{"compound": "zircon-type HfSiO4", "system": "oxygen–silicon divacancy (v_O–v_Si), charge -3, spin 1/2, about Cs symmetry, nucleus: Hf with 7 O at 2.12 to 2.27 Å, with the most spin", "method": "DD-PBE0 on HSE06 geometries", "spin-up minus spin-down electron count in the atom's Voronoi cell [electrons]": 0.460}
{"compound": "gaseous W(CO)5(N2)", "method": "ωB97M-V//PBE0-D3(BJ)", "ground-state spin multiplicity": 1}
{"compound": "loss of one Cl atom from adsorbed MoCl5 to the Mo(110) surface, leaving MoCl4* and Cl*, at a hydrogen precoverage of 5.3 atoms per nm²", "system": "slab area 1.12 × 10⁻¹⁴ cm² per cell", "method": "harmonic transition-state theory on RPBE//rev-vdW-DF2", "remark": "it may split as it lands; may be too fast, as any rise to the separated fragments isn't counted; further bonds break past the saddle", "log10 kf(200 °C) in s⁻¹": 12.5, "log10 kf(300 °C) in s⁻¹": 12.5, "log10 kf(400 °C) in s⁻¹": 12.5}
{"compound": "amorphous In-Zn oxide (In:Zn = 1:1)", "system": "Zn atom (bonded to 4 O; 3.40 Å from the defect) at an O vacancy holding two H (charge +2; as one H on metal and a hydroxyl; the missing O was bonded to 4 In; nearest metals In at 1.9 Å, In at 2.2 Å, In at 2.3 Å, In at 2.3 Å and Zn at 3.5 Å)", "method": "LAK on r2SCAN geometries", "remark": "such values missed their lab check; a learned potential made the glass", "⁶⁷Zn quadrupole coupling C_Q (eQV_zz/h) [MHz]": 22.7}
{"compound": "gallium aluminum nitride GaAl7N8", "space_group": "Cm", "system": "Ni on the Al site (Ni_Al), ordered compound, not a random alloy, Wyckoff site 2a, 4 × N at d_avg = 1.90 Å", "method": "r2SCAN with HSE06 band edges", "remark": "this method missed its lab check", "lower limit of the stable charge states [e]": -2}
{"compound": "0.25 ML O(hcp)/Ru(0001)-(2×2)", "system": "C atom (in C2H6Al; bonded to 3 H and Al) of reacted AlMe3 (split into C2H6Al (on O and Ru) and CH3 (on Ru)), surface coverage 0.99 nm⁻²", "method": "PBEsol ΔSCF on r2SCAN+rVV10 geometries", "remark": "its lab check passed, but had no case like this; other products may be lower", "carbon 1s electron binding energy below the Fermi level after calibration against a single experimental peak [eV]": 283.53}
{"compound": "dimerized Ge(100)-(2×1) with one terminal Ge-H bond per dimer atom", "system": "etch step (*Ge)2(*GeH)GeH + H2(g) → (*Ge)(*GeH)GeH2 + *GeH (H2 breaking the Ge-Ge back bond), simulation box with 1.28 nm² in-plane area", "method": "HSE06-D3(BJ)//r2SCAN+rVV10", "remark": "r2SCAN+rVV10 missed its lab check on barriers", "barrier height ΔE‡ above the adsorbed pre-reaction complex [eV]": 2.63, "saddle-point energy relative to the separated-reactant asymptote [eV]": 2.55, "reverse activation barrier [eV]": 1.80, "effective activation energy Ea,eff (greatest rise from any state to any later state) [eV]": 2.63}
{"compound": "the gas-phase dissociative ionization e⁻ + AlCl(NMe2) → Al(NMe2) + Cl⁺ + 2 e⁻", "method": "ωB97M-V//ωB97X-D3(BJ)", "remark": "not checked against measurements", "Eth (thermochemical, 0 K) [eV]": 16.18}
{"compound": "[Co(H2O)6]²⁺ + CH5N ⇌ [Co(CH5N)(H2O)5]²⁺ + H2O in water", "system": "ligand, in any protonation state: methylamine", "method": "ωB97M-V/SMD//B3LYP-D4 with no outer waters", "remark": "this method missed its lab check; the method's mean absolute error on like measurements is 8.1 log units", "common logarithm of the equilibrium binding constant at 25 °C": 3.6, "standard Gibbs free energy of reaction at 25 °C [kJ/mol]": -20.5}
{"compound": "F-terminated wurtzite ZnO(10-10) with 11.9 F/nm²", "system": "reaction Zn(NMe2)* + F* → Zn vacancy + ZnF(NMe2)(g) at a top Zn atom (originally bonded to 4 F and 1 O), periodic surface cell, 1.34 nm² in area", "method": "rev-vdW-DF2//r2SCAN+rVV10", "remark": "not checked against measurements; the surface is metastable, as it has a lower form", "etch product desorption energy [eV]": 2.75}
{"compound": "otherwise Br-passivated Si(001)-2×1 surface", "system": "reaction SiHCl3(g) → SiHCl2* + Cl* (dissociative adsorption) at the two atoms of one dimer (bare Si and bare Si), slab model with a 2.36 nm² lateral cell", "method": "HSE06-D3(BJ)//r2SCAN+rVV10 with a ωB97M-V cluster correction", "remark": "r2SCAN+rVV10 missed its lab check on barriers", "ΔE‡ (from the adsorbed state) [eV]": 0.42, "ΔETS with reactants at infinite separation as reference [eV]": -0.35, "barrier for the reverse reaction [eV]": 1.74, "ΔE‡_overall, largest rise from any state to a subsequent one [eV]": 0.42}
{"compound": "hydroxylated m-ZrO2(-111) with 4.5 bridging OH/nm²", "system": "reaction [C2H5O]* + MoO2Cl2 → Cl* + [C2H5O]MoO2Cl at a full inhibitor layer of ethanol (bound by EtOH + OH* → C2H5O* + H2O; 4.5 per nm²), lateral cell area 1.33 nm², under 10 Pa of gas", "method": "transition-state theory on r2SCAN+rVV10", "remark": "not checked against measurements; no saddle was found; other bonds change too; the products lie above the transition state; with estimated vibrations", "common logarithm of the net per-site reaction rate in s⁻¹ at 250 °C, competition from other reactions ignored": 1.5, "common logarithm of the net per-site reaction rate in s⁻¹ at 400 °C, competition from other reactions ignored": 4.1, "common logarithm of the net per-site reaction rate in s⁻¹ at 550 °C, competition from other reactions ignored": 4.1}
{"compound": "gas-phase ion-pair formation e⁻ + AuMe2(PMe3) → AuMe2⁻ + PMe3⁺ + e⁻", "method": "PBE0-D3(BJ)//ωB97X-D3(BJ)", "remark": "not checked against measurements", "Eth (thermochemical, 0 K) [eV]": 6.20}
{"compound": "fourth intermediate in the aqueous cleavage of the Si-N bond of Si(NH2)2F-NHSiH3 (a cluster model of silicon nitride) by water", "system": "4 further explicit waters, in pure water, associative path; at this point: adduct", "method": "ωB97M-V/SMD//B3LYP-D4", "Si-N Wiberg bond order (bond to the leaving group)": 0.42, "IAO atomic charge at the Si centre [e]": 1.83, "IAO partial charge of the leaving nitrogen atom [e]": -0.93, "Wiberg index of the Si–O bond just formed": 0.80}
{"compound": "amorphous InGaZnO4 of low density (5.53 g/cm³)", "system": "Zn atom (bonded to 4 O; 3.82 Å from the defect) at interstitial H (charge +1; as a hydroxyl; nearest metals Ga at 2.3 Å, In at 2.8 Å, In at 2.9 Å, In at 3.2 Å and In at 3.3 Å)", "method": "LAK on r2SCAN geometries", "remark": "such values missed their lab check; a learned potential made the glass; the sign means little, as η is near 1", "⁶⁷Zn quadrupole coupling C_Q (eQV_zz/h) [MHz]": 43.6}
{"compound": "gas-phase reaction Fe(C5Me5)2 → Fe(C5Me5) + C5Me5", "method": "a collision-limit estimate on ωB97M(2)//PBE0-D3(BJ)", "remark": "not checked against measurements; the functionals disagree widely; far from the other functionals", "log10 of the upper-bound first-order rate constant (s⁻¹) in the high-pressure limit at 200 °C": -47.8, "log10 of the upper-bound first-order rate constant (s⁻¹) in the high-pressure limit at 300 °C": -35.3, "log10 of the upper-bound first-order rate constant (s⁻¹) in the high-pressure limit at 400 °C": -26.5}